LAK gives Pt₅AlP [P4/mmm] (r2SCAN structure) a ballistic conductance per area (across the (001) plane) of 0.211 ×10¹⁵ S/m², a ballistic conductance per area (across the (100) plane) of 0.178 ×10¹⁵ S/m², a ballistic conductance per area (across the (110) plane) of 0.179 ×10¹⁵ S/m², a ballistic conductance per area (across the (101) plane) of 0.191 ×10¹⁵ S/m² and a ballistic conductance per area (across the (111) plane) of 0.184 ×10¹⁵ S/m².

optB88-vdW//rev-vdW-DF2 predicts that the decomposition of surface-bound CHNH₂ to surface-bound CNH₂ and hydrogen adatom on Ru(101̄1) (remark: not checked against measurements) has a reaction energy (each species adsorbed separately) of -0.53 eV.

ωB97M-V/SMD//B3LYP-D4 gives the second intermediate in the aqueous cleavage of the Si-O bond of Si(OSiH3)2(OH)-OSiH3 (a cluster model of SiO2) by HF with H3O⁺ (3 further explicit waters, etchant at 1 mol/L, its parts already together, associative path; at this point: adduct) a Si-O Wiberg bond order (bond to the leaving group) of 0.32, an intrinsic atomic orbital charge on the central Si of 1.94 e, an intrinsic atomic orbital charge on the leaving O of -0.83 e and a Si-F Wiberg bond order (new bond) of 0.54.

scalar-relativistic CCSD(T) gives a pair of neutral Al and Ni atoms in vacuum (lowest electronic state found, relative to the separate atoms) (remark: not checked against measurements; less sure, as one determinant describes the pair poorly) an interaction energy (0.9 Å apart) of 87.27 eV.

harmonic transition-state theory on r2SCAN+rVV10//rev-vdW-DF2 predicts that the reaction cyclo[CH2CH2CHCHCH]* → CpH* + H* on Mo/N-terminated β-Mo2N(001) (remark: the same calculation in rev-vdW-DF2 missed its lab check on barriers) has a log10 of the forward rate constant in s⁻¹ (200 °C) of 9.6, a log10 of the forward rate constant in s⁻¹ (300 °C) of 10.3, a log10 of the forward rate constant in s⁻¹ (400 °C) of 10.7 and a log10 of the backward rate constant in s⁻¹ (300 °C, per site at unit coverages) of 5.9.

rev-vdW-DF2 gives the reaction NH3* → NH2* + H* on Si-terminated ZrSi2(021) (axes c < a < b) (remark: this method missed its lab check) an activation barrier from the adsorbed reactant of 0.84 eV and an energy of the transition state relative to the gas-phase reactant of -0.12 eV.

HSE06 gives the (Cᵢ–O_C) defect complex in C [Fd3̄m] (in its lowest form at each charge) a change in formation energy at a hydrostatic volume change of -1.5% (charge 0) of 429 meV, a change in formation energy at a hydrostatic volume change of +1.5% (charge 0) of -418 meV, a change in formation energy at -2% biaxial strain in the (001) plane in the most favourable orientation (charge 0) of 1025 meV, a change in formation energy at +2% biaxial strain in the (001) plane in the most favourable orientation (charge 0) of -965 meV, a change in formation energy at -1% strain under uniaxial stress along [110] in the most favourable orientation (charge 0) of 39 meV and a change in formation energy at +1% strain under uniaxial stress along [110] in the most favourable orientation (charge 0) of -445 meV.

optB88-vdW//rev-vdW-DF2 predicts that the reaction Ti(NH2)CpCl2* → Ti(HCl)Cp(NH)Cl* on N/Ti-terminated TiN(100) (remark: this method puts whole depositions too far uphill) has a reaction energy (each species adsorbed separately) of 4.38 eV.